{"compound": "Ti2HfMoC4", "space_group": "C2/m", "method": "LDA", "V/N [Å^3/atom]": 10.3}
{"compound": "Hf1 Nb1 O8 Zr2", "space_group": "#82", "method": "GGA-PBEsol", "theoretical Eg [eV]": 0.00}
{"compound": "Al1 B1 P2", "space_group": "#187", "method": "LDA", "mean density of states in a window of roughly ±0.4 eV centred on EF [states/eV per atom]": 0.289}
{"compound": "ordered Sn0.25Si0.75O2", "space_group": "#81", "method": "LDA", "remark": "doubtful", "mh* (harmonic average over directions) [m_e]": 4.948}
{"compound": "Cu2CdSn", "space_group": "P-6m2", "system": "+2.4% biaxial strain in the (11-20) plane", "method": "GGA-PBE", "cell length a [Å]": 4.236, "c-axis lattice parameter [Å]": 5.123, "density ρ [g/cm3]": 7.734, "average nearest-neighbour interatomic distance [Å]": 2.639, "shortest Sn–X distance (X in the first shell) [Å]": 2.724, "maximum distance from Sn to its first-shell neighbors [Å]": 2.726}
{"compound": "Cd4 Mg1 S6 Zn1", "space_group": "#156", "system": "+2.4% biaxial strain in the (10-10) plane", "method": "PET-MAD-S 1.6 (machine-learned potential)", "V/N [Å^3/atom]": 24.4}
{"compound": "As1 B3 N1 P1", "space_group": "#8", "system": "at 2.5 GPa", "method": "r²SCAN", "V/N [Å^3/atom]": 10.3}
{"compound": "ordered ZnGa1.5Al0.5O4", "space_group": "#166", "method": "SevenNet-0 (machine-learned potential)", "lowest Γ-point phonon frequency excluding acoustic modes (imaginary reported as negative) [1/cm]": 115.8}